Calculated properties

At the level of a mean-field microkinetic model on optB88-vdW//rev-vdW-DF2 (worse than guessing on published processes), thermal ALD of Cu on Cu(111) from CpCu(P(CH3)3), then HCHO (doses: 10 Pa for 2 s then 100 Pa for 10 s, with 5 s purges) (remark: this model missed its lab check; the precursor already loosens a ligand as it lands; the model has no sink for the precursor's carbon, so any that stays limits growth; no growth of Cu, with solid C favoured; that may be false, as this functional puts deposition too far uphill) shows a net Cu growth per cycle (200 °C) of 0.00 atoms/nm² and a net Cu growth per cycle (300 °C) of 0.0056 atoms/nm².